Computed values

Q: What does ωB97M-V//ωB97X-D3(BJ) give for the reactant complex of the gas-phase reaction HfCp2Cl2 + Si(OH)(NH2)3 → Hf(OSi(NH2)3)Cp2Cl + HCl (singlet; second reactant: a molecular model of a silanol on nitride; surface modeled: silicon nitride) (remark: not checked against measurements)?
A: The ΔH_298 with respect to the isolated reactants is -35.7 kJ/mol.

Task: estimate the harmonic transition-state theory on optB88-vdW//rev-vdW-DF2 result for the reaction SiCl2N(CH3)2* → SiClN(CH3)2* + Cl* on Ni-terminated δ-Ni2Si(100) (axes b < a < c) (remark: the same calculation in rev-vdW-DF2 missed its lab check on barriers).
Answer: log10 of the rate constant of the forward reaction in s⁻¹ at 200 °C 9.1, log10 of the rate constant of the forward reaction in s⁻¹ at 300 °C 9.7, log10 of the rate constant of the forward reaction in s⁻¹ at 400 °C 10.2 and log10 of the site-normalized backward rate constant in s⁻¹ at unit coverages, 300 °C 8.9

Task: estimate the r2SCAN ΔSCF on r2SCAN+rVV10 geometries result for a surface Si atom (bonded to 3 O, and to O of the adsorbate; 1.3 Å below the adsorbate-free surface's top heavy atom) beside reacted MoOCl4 (inserted into a surface Si-O bond) on dried a-SiO2 with strained, exposed Si atoms and 1.4 free OH groups per nm² (coverage 0.69 per nm²) (remark: its lab check passed, but had no case like this; one small patch, and a learned potential made the glass; the surface is metastable, as it has a lower form; other products may be lower).
Answer: Si 2p3/2 BE (vs. E_vac of the adsorbate-free surface, one-point calibration to experiment) 109.09 eV, Si 2p3/2 core-level shift with respect to the substrate line 0.28 eV, initial-state component of the Si 2p3/2 binding energy shift with respect to the substrate line 0.47 eV and final-state term of ΔEB(Si 2p3/2) relative to the substrate peak -0.19 eV

Task: estimate the HSE06 on r2SCAN geometries result for an O atom (bonded to 1 In, 1 Ga and 1 Zn at 1.92 to 2.08 Å) in amorphous InGaZnO4 quenched at 270 K/ps (defect-free, quenched sample 8) (remark: such values missed their lab check; a learned potential made the glass).
Answer: ¹⁷O quadrupolar coupling constant C_Q 4.07 MHz

Task: estimate the transition-state theory on optB88-vdW//r2SCAN+rVV10 result for bis(cyclopentadienyl)ruthenium adsorbed on a full inhibitor layer of acetic acid (bound by AcOH → C2H3O2* + ½ H2; 7.6 per nm²), less one molecule per cell, on Ru(0001) (clean surface) (1.57 nm² cell) (remark: not checked against measurements; with estimated vibrations).
Answer: Arrhenius activation energy of molecular desorption at 250 °C 0.49 eV, log10 of the molecular desorption rate constant in s⁻¹ at 150 °C 10.5, log10 of the molecular desorption rate constant in s⁻¹ at 250 °C 11.6 and log10 of the molecular desorption rate constant in s⁻¹ at 350 °C 12.3

Task: estimate the optB88-vdW//rev-vdW-DF2 result for the reaction CCHCHCHC* → CHCHCHC* + C* on Si-terminated hexagonal MoSi2(10-11) (remark: the same calculation in rev-vdW-DF2 missed its lab check; the saddle has no imaginary mode on a rigid slab; the surface itself rearranges; the barrier may be too low, as DFT didn't follow the whole path).
Answer: forward activation barrier from the adsorbed reactant 1.68 eV

Task: estimate the r2SCAN+rVV10//rev-vdW-DF2 result for the reaction N2H4* → 2 NH2* on Mo(110) precovered with 1.7 (CH3)3CN per nm² (1.75 nm² cell) (remark: the same calculation in rev-vdW-DF2 missed its lab check on clean surfaces' barriers; any barrier to entering the layer is left out).
Answer: apparent activation energy relative to the gas-phase reactant -1.44 eV

Q: What does PBE0-D3(BJ) give for the gas-phase reaction vtms → SiH(CH3)3 + C2H2 (vtms: vinyltrimethylsilane, SiC5H12) (remark: the same calculation in ωB97M-V missed its lab check on main-group barriers)?
A: The activation enthalpy of an individual reaction step at 298 K is 366.3 kJ/mol and the entropy change on activation at 298 K and 1 bar, one step is 6 J/(mol K).

Q: What does ωB97M-V/SMD//B3LYP-D4 give for the first activated complex in the rupture of the Ga-P bond of the GaP model cluster Ga(OH)2(H2O)-PH2 by H2O in aqueous medium (4 further explicit waters, in pure water, hydrolysis; at this point: 2 H transfers)?
A: The Ga(central)–P(leaving) Wiberg index is 0.75, the charge of the central Ga in Knizia's intrinsic atomic orbital scheme is 1.17 e and the IAO charge on the leaving P is 0.01 e.

Q: What does r²SCAN give for wurtzite AlN with Sc on 41.7% of the cation sites ((0001) film at -2% biaxial strain, one quasi-random Al28Sc20N48 cell) (remark: the same calculation in r2SCAN+rVV10 missed its lab check)?
A: The high-frequency relative permittivity ε∞ perpendicular to c is 5.10 and the high-frequency dielectric constant parallel to the c axis is 5.31.

Q: What does r²SCAN give for substitutional N on the O site in amorphous In-Ga-O (In:Ga = 1:1) (mean over sites) (remark: a learned potential made the glass; not checked against measurements, and a related check on crystals missed)?
A: The trap level Et − Ev (+/-) is 1.03 eV.

Task: estimate the r²SCAN result for an O atom (bonded to 1 In and 2 Zn; to 2 In and 2 Zn without the defect; 3.50 Å from the defect) at an O vacancy (charge 0; the missing O was bonded to 1 In, 1 Ga and 1 Zn; nearest metals In at 1.4 Å, Zn at 1.9 Å, Zn at 2.7 Å, Ga at 3.1 Å and In at 3.4 Å) in amorphous 4:2:3 indium-gallium-zinc oxide (remark: not checked against measurements; a learned potential made the glass; with the core hole its sign may differ).
Answer: O 1s binding energy shift without final-state effects, relative to the O average in the defect-free film -0.29 eV and initial-state chemical shift of the O 1s XPS binding energy from the same atom's defect-free value -0.34 eV

Q: What does rev-vdW-DF2 give for Si(CH3)2* dissociation into SiCH3* and CH3* on Co(0001) (remark: not checked against measurements)?
A: The reaction energy with each species adsorbed separately is -0.20 eV.

Task: estimate the GGA-PBEsol result for a single Ru adatom on Cu(100) with Zr in a quarter of its top layer (remark: not checked against measurements; the adatom is metastable, as it's lower once it enters or rearranges the surface; it may sink or react before it hops; probably depends on the cell's size; the added element's arrangement is assumed).
Answer: ΔE_hop, easy direction 0.549 eV and exchange-mechanism migration barrier of the adatom at the surface 0.021 eV

Task: estimate the r2SCAN + Boltzmann transport result for cubic zirconium(III) nitride (remark: this method missed its lab check; the phonons aren't converged).
Answer: ρph(295 K) 14.2 μΩ·cm, ρph(373 K) 19.0 μΩ·cm and ρph(673 K) 36.6 μΩ·cm

Task: estimate the r2SCAN on r2SCAN+rVV10 geometries result for reacted PH3 (split into PH2 (on Si) and H (on N)) on pristine (0001) facet of β-phase Si3N4 (coverage 0.67 per nm²) (remark: the surface is metastable, as it has a lower form; other products may be lower).
Answer: ΔE_vac (adsorbate-covered minus adsorbate-free surface) -0.11 eV

Task: estimate the RPBE on r2SCAN geometries result for Mo migration by the vacancy mechanism in W2C in P-31m (on W's site, paired with a vacancy of W, rich limits set by the pure elements or spontaneous vacancies, ignoring other compounds) (remark: the same calculation in r2SCAN missed its lab check; diffusion in real samples may be far faster).
Answer: Ea for diffusion, equilibrium cv, W-rich 4.09 eV and Ea for diffusion, equilibrium cv, C-rich 4.04 eV

Q: What does HSE give for a Si atom (bonded to 2 O at 1.63 to 1.83 Å and 2 Si at 2.36 to 2.37 Å; 2.4 Å from the defect's centre; 0.7 Å into the Si0.75Ge0.25 from the interface) at interstitial H (charge +1; 1.0 Å into the amorphous SiO2 from the interface) in a stack of SiO2 on Si0.75Ge0.25(001) biaxially strained to the Si lattice constant (remark: one small model of the interface; the alloy is an ordered stand-in)?
A: The IAO atomic charge of silicon in the electronic ground state is 0.99 e.

Q: What does r²SCAN give for wurtzite Al0.75Sc0.25N with 8.33% Ga on the cation sublattice ((0001) film at -1% biaxial strain, one quasi-random Al32Sc12Ga4N48 cell) (remark: the same calculation in r2SCAN+rVV10 missed its lab check)?
A: The high-frequency relative permittivity ε∞ perpendicular to c is 4.85 and the high-frequency dielectric constant parallel to the c axis is 5.06.

Q: What does CCSD(T)//PBE0-D3(BJ) give for the gas-phase reaction ZnH(NH2) → ZnH + NH2 (remark: not checked against measurements)?
A: The bond dissociation enthalpy at 298 K is 368.4 kJ/mol.

Task: estimate the HSE06 ΔSCF on r2SCAN+rVV10 geometries result for a C atom (in C3H9Si; bonded to 3 H and Si; one of 3 alike) of the adsorbed product of the step N-H* + SiMe3(NMe2) → N-SiMe3* + HNMe2 on AlN (10-10) face with all top aluminum sites singly occupied by NH2 and all top nitrogen sites singly occupied by hydrogen (coverage 1.08 per nm²) (remark: not checked against measurements; the product may have lower forms).
Answer: C 1s core-level shift (CLS) from the C site with 3 H and one Si as nearest neighbors in an isolated DMATMS molecule -1.36 eV

Task: estimate the r2SCAN-D4//ωB97X-D3(BJ) result for the gas-phase dissociative electron attachment e⁻ + SiCl(OH) → Si(OH) + Cl⁻ (remark: not checked against measurements).
Answer: reaction threshold energy from thermochemistry at 0 K 1.05 eV

Q: What does a collision-limit estimate on ωB97M-V//PBE0-D3(BJ) give for the gas-phase reaction MoCpEt(CO)3 → MoCpEt(CO)2 + CO (remark: not checked against measurements)?
A: The log10(k∞,max/s⁻¹) at 200 °C is 8.3, the log10(k∞,max/s⁻¹) at 300 °C is 10.0 and the log10(k∞,max/s⁻¹) at 400 °C is 11.2.

Task: estimate the transition-state theory on rev-vdW-DF2//r2SCAN+rVV10 result for the reaction Te (adatom) + Si (top layer) → Te (top layer) + Si (adatom) (an adatom's exchange into the top layer) on clean Si(001)-2×1 at an in-plane strain of −3.0% (2.22 nm² cell) (remark: not checked against measurements).
Answer: log10 of the rate constant in s⁻¹ at 400 °C 1.7, log10 of the rate constant in s⁻¹ at 600 °C 4.3, log10 of the rate constant in s⁻¹ at 800 °C 5.9 and log10 of the rate constant in s⁻¹ at 1000 °C 7.1